Computed values

Task: estimate the r2SCAN result for Al in the Σ5 (001) twist grain boundary of BCC Mo (1 solute atom per 0.99 nm²) (remark: only its sign was checked against measurements).
Answer: Δ(2γ_int) per solute atom in the Rice-Wang model, solute at its most stable site on either fracture surface (negative = embrittling) -0.81 eV and areal change in separation energy caused by the solute, for the most favorable site on either fracture surface -0.13 J/m2

Task: estimate the PBEsol result for the fcc Cu Σ27(115)[11̄0] symmetric tilt grain boundary with a solute O atom (1 solute atom per 1.00 nm²) (remark: only its sign in r2SCAN was checked against measurements).
Answer: solute-induced change in the work of separation per solute atom in the Rice-Wang model, solute staying where cleavage leaves it (negative = embrittling) -1.35 eV